1. RhRbCs₂O₆ (#225): PET-OMat-S (machine-learned potential) wavenumber of the lowest-lying optical phonon at the Brillouin zone centre (negative if imaginary) 50.35 cm^-1
2. Cu₂USr₂S₅ (#12), under uniaxial strain of +3% in the [001] direction, other dimensions fixed: DFT (LDA) highest spin moment of any atom 1.734 μB
3. C₁₂H₁₀CuN₁₂ (#2), ε_biax = +1.5% in the (001) plane, all other strains zero: r²SCAN+D4 (remark: doubtful) harmonic average of the effective mass of holes over crystal directions 2.855 mₑ
4. GaCsTe₂ (#40): DFT-r2SCAN harmonic average of the effective mass of holes over crystal directions 0.912 mₑ
5. AlIn₆P₃As₄ (#160), under 1 GPa pressure: DFT-PBEsol electronic DOS in a window of about ±0.4 eV centered on the Fermi energy 0.431 states/eV per atom
6. MgMnO3 (Cmcm): DFT-r2SCAN (remark: not the ground state; doubtful) harmonic average of the effective mass of holes over crystal directions 3.569 mₑ
7. AlCuZr (#74): DFT-PBEsol mean atomic volume 16 Å^3/atom
8. Ti₂WS₂Se₄ (#156), biaxially strained by -2% in the (0001) plane: GFN1-xTB (tight binding) (remark: doubtful: it relaxed to a cell whose proportions differ from the given one's by over 8%) energy relative to the unstrained structure 5.431 meV/atom, avg. in-plane stress (+ = tension) -2.544 GPa